With r2SCAN, we obtain for a Pb substitutional on Sn (PbSn) in rutile tin dioxide a Bader charge on Pb for defect charge state q = 0 of 2.26 e.
Calculations on a Pb substitutional on Zr (PbZr) in m-zirconia with r2SCAN yield a Bader charge on Pb for defect charge state q = 0 of 2.23 e and a Bader charge on Pb for defect charge state q = -2 of 1.43 e.
With r2SCAN, we obtain for a Pb substitutional on C (PbC) in 4H-silicon carbide (Wyckoff 2b site, 4-fold coordinated by Si, mean neighbour distance 1.88 Å) (remark: this charge state isn't settled) a Bader charge on Pb for defect charge state q = +3 of -0.46 e and a Bader charge on Pb for defect charge state q = +2 of -0.91 e.